Calculated properties

When [Mo(HPO4)(H2O)5]⁺(aq) (octahedral, quartet, ligand bound by 1 phosphoryl O, protonated at phosphoryl O; ligand, in any protonation state: phosphate) is calculated with ωB97M-V/SMD//B3LYP-D4 with 12 explicit outer waters, the total IAO charge on the outer water molecules is 0.45 e. When aqueous [Hf(C2O4)2(OH)2(H2O)]²⁻ (pentagonal bipyramidal, singlet, ligand bound by 4 carboxyl O; ligand, in any protonation state: oxalate) is calculated with ωB97M-V/SMD//B3LYP-D4 with 12 explicit outer waters, the total IAO charge on the outer water molecules is -0.30 e. We ran ωB97M-V/SMD//B3LYP-D4 with 12 explicit outer waters on the uncharged aqueous species [TiCl2(OH)(H2O)3] (octahedral, doublet) and found that its total IAO charge on the outer water molecules is 0.23 e. We ran ωB97M-V/SMD//B3LYP-D4 with 12 explicit outer waters on [Au(C2H4NO2)2]⁺(aq) (square planar, singlet, ligand bound by 2 amine N and 2 carboxyl O; ligand, in any protonation state: glycinate) and found that its total IAO charge on the outer water molecules is 0.17 e. When the uncharged aqueous species [Ge(C6H4NO2)(OH)3(H2O)] (octahedral, singlet, ligand bound by 1 carboxyl O and 1 ring N; ligand, in any protonation state: picolinate) is calculated with ωB97M-V/SMD//B3LYP-D4 with 12 explicit outer waters, the total IAO charge on the outer water molecules is -0.08 e. When aqueous [Co(CH2N5)(CH3N5)(OH)(H2O)3]⁺ (octahedral, singlet, ligand bound by 2 ring N, protonated at ring N; ligand, in any protonation state: 5-aminotetrazolate) is calculated with ωB97M-V/SMD//B3LYP-D4 with 12 explicit outer waters, the total IAO charge on the outer water molecules is 0.21 e. We ran ωB97M-V/SMD//B3LYP-D4 with 12 explicit outer waters on the uncharged aqueous species [Sn(C2H3O2)(OH)(H2O)2] (seesaw, singlet, ligand bound by 1 carboxyl O; ligand, in any protonation state: acetate) and found that its total IAO charge on the outer water molecules is -0.06 e. When the monoanion [Ge(C2O4)2(OH)(H2O)]⁻ in water solution (octahedral, singlet, ligand bound by 4 carboxyl O; ligand, in any protonation state: oxalate) is calculated with ωB97M-V/SMD//B3LYP-D4 with 12 explicit outer waters, the total IAO charge on the outer water molecules is -0.09 e. When aqueous [WO2(C6H5O3)(OH)2]⁻ (octahedral, singlet, ligand bound by 1 carbonyl O and 1 phenolic O; ligand, in any protonation state: maltolate) is calculated with ωB97M-V/SMD//B3LYP-D4 with 12 explicit outer waters, the total IAO charge on the outer water molecules is -0.34 e. We ran ωB97M-V/SMD//B3LYP-D4 with 12 explicit outer waters on [WO3(C6H5O)(OH)]2- (solvent: water) (trigonal bipyramidal, singlet, ligand bound by 1 phenolic O; ligand, in any protonation state: phenolate) and found that its total IAO charge on the outer water molecules is -0.50 e. When the monoanion [Ti(C2H3O2)2(OH)3]⁻ in water solution (octahedral, singlet, ligand bound by 3 carboxyl O; ligand, in any protonation state: acetate) is calculated with ωB97M-V/SMD//B3LYP-D4 with 12 explicit outer waters, the total IAO charge on the outer water molecules is -0.30 e. When aqueous [Te(C4H2O6)(OH)4]²⁻ (octahedral, singlet, ligand bound by 2 alcohol O; ligand, in any protonation state: L-tartrate) is calculated with ωB97M-V/SMD//B3LYP-D4 with 12 explicit outer waters, the total IAO charge on the outer water molecules is -0.48 e. When [Ce(H3SiO4)2(H2O)6]⁺(aq) (square antiprismatic, doublet, ligand bound by 2 O, protonated at O ×6; ligand, in any protonation state: silicate) is calculated with ωB97M-V/SMD//B3LYP-D4 with 12 explicit outer waters, the total IAO charge on the outer water molecules is 0.41 e. When aqueous [Hf(C2O4)3(H2O)2]²⁻ (square antiprismatic, singlet, ligand bound by 6 carboxyl O; ligand, in any protonation state: oxalate) is calculated with ωB97M-V/SMD//B3LYP-D4 with 12 explicit outer waters, the total IAO charge on the outer water molecules is -0.14 e.